{"compound": "Ag4Cl2IBr", "space_group": "I-4", "method": "DFT-LDA", "electron effective mass m* [m_0]": 0.20}
{"compound": "Ne", "space_group": "Fm-3m, cubic", "system": "under 4 GPa pressure", "method": "HSE06+D3", "electron effective mass m* [m_0]": 0.71, "experimental value": "Ne (solid, Fm-3m) at ambient pressure: electron mass = 0.5 m_e (from Wannier series of Xe impurity, impurity exciton spectra)"}
{"compound": "MnP-type WP", "method": "r2SCAN meta-GGA", "heat of formation [eV atom⁻¹]": -0.39}
{"compound": "Sc2GeN", "space_group": "P63/mmc, hexagonal", "method": "r2SCAN meta-GGA", "heat of formation [eV atom⁻¹]": -1.46}
{"compound": "Ta2NbMo5", "space_group": "I4/mmm", "method": "optB88-vdW", "heat of formation [eV atom⁻¹]": -0.15}
{"compound": "Cd2SSe", "space_group": "P3m1, trigonal", "system": "under +2.25% shear between [11-20] and [1-100]", "method": "DFT-LDA", "mh* (harmonic average over directions) [m_0]": 0.205}
{"compound": "BeAl2P2", "space_group": "P63/mmc", "method": "DFT (PBEsol)", "density of electronic states g(E) within roughly 0.2 eV on either side of the Fermi level [states/eV per atom]": 0.097}
{"compound": "CaBa2F6", "space_group": "I4/mmm, tetragonal", "method": "vdW-DF2", "atomic volume [Å3/atom]": 17.5}
{"compound": "HgCd5O6", "space_group": "C2/m, monoclinic", "method": "DFT (PBEsol)", "reflectivity at 589 nm [%]": 24.05, "index of refraction at 589 nm": 2.766, "extinction coefficient at 589 nm": 0.621, "index of refraction at 193 nm": 1.793, "extinction coefficient at 193 nm": 1.274}
{"compound": "Hf3NbCN2", "space_group": "Imm2", "method": "DFT (PBEsol)", "atomic volume [Å3/atom]": 13.0}
{"compound": "Pd5Eu", "space_group": "P6/mmm, hexagonal", "system": "(0001) in-plane biaxial strain of +0.5%", "method": "PBEsol+SOC", "density of electronic states g(E) within roughly 0.2 eV on either side of the Fermi level [states/eV per atom]": 2.166, "largest single-site spin moment (m_max) [Bohr magnetons]": 6.357, "largest magnitude of the atomic orbital moment μL [Bohr magnetons]": 0.801}
{"compound": "InSnAu2Co", "space_group": "P3m1, trigonal", "system": "nonmagnetic calculation", "method": "DFT (PBEsol)", "atomic volume [Å3/atom]": 18.7}
{"compound": "Cd5S2SeTe2", "space_group": "I4mm, tetragonal", "system": "under 2 GPa pressure", "method": "HSE03", "calculated VBM–CBM gap [eV]": 0.00}
{"compound": "In2CuAgS4", "space_group": "P1, triclinic", "method": "MACE-MPA-0 (machine-learned potential)", "G_VRH [GPa]": 16.89, "E_VRH [GPa]": 45.86, "highest Γ-point phonon frequency of the simulation cell [cm^-1]": 311.5, "energy relative to the ordered I-42m structure [meV per atom]": 28.05, "νH": 0.357, "vL (polycrystal) [km/s]": 4.038}
{"compound": "Ti2VMo2", "space_group": "R-3m", "method": "WC", "density of electronic states g(E) within roughly 0.2 eV on either side of the Fermi level [states/eV per atom]": 1.295}
{"compound": "ZnCd3Te2Se2", "space_group": "Fmm2, orthorhombic", "system": "P1 chemical order, 67% hetero-pairs", "method": "HSE06 hybrid DFT", "calculated VBM–CBM gap [eV]": 1.49}
{"compound": "TeO2", "space_group": "P-421m, tetragonal", "method": "QSGW", "calculated VBM–CBM gap [eV]": 5.06, "experimental value": "TeO2 (P41212): optical gap = 3.5 eV"}
{"compound": "PdCuLi2K2S4", "space_group": "Cm, monoclinic", "method": "r2SCAN meta-GGA", "density of electronic states g(E) within roughly 0.2 eV on either side of the Fermi level [states/eV per atom]": 0.251}
{"compound": "TiZrSi2Se2", "space_group": "P4mm, tetragonal", "method": "DFT (PBEsol)", "atomic volume [Å3/atom]": 16.9}
{"compound": "SnAuCu", "space_group": "R-3m, rhombohedral", "system": "using the CuInSn cell parameters", "method": "DFT (PBEsol)", "density of electronic states g(E) within roughly 0.2 eV on either side of the Fermi level [states/eV per atom]": 0.390}
{"compound": "Ga5OsU", "space_group": "P4/mmm, tetragonal", "system": "(100) in-plane biaxial strain of +3%", "method": "DFT-LDA", "atomic volume [Å3/atom]": 17.9}
{"compound": "CaCoC", "space_group": "P4/nmm", "method": "HSE06 hybrid DFT", "density of electronic states g(E) within roughly 0.2 eV on either side of the Fermi level [states/eV per atom]": 0.236}
{"compound": "BaSrRu2O6", "space_group": "Imm2", "system": "-0.75% uniaxial strain along [001]", "method": "MS-PBEl", "density of electronic states g(E) within roughly 0.2 eV on either side of the Fermi level [states/eV per atom]": 0.243, "spin polarization around the Fermi energy [%]": -84.71, "largest single-site spin moment (m_max) [Bohr magnetons]": 1.373}
{"compound": "RuSrO3", "space_group": "P63mc, hexagonal", "system": "under 20 GPa pressure", "method": "DFT-LDA", "density of electronic states g(E) within roughly 0.2 eV on either side of the Fermi level [states/eV per atom]": 0.667}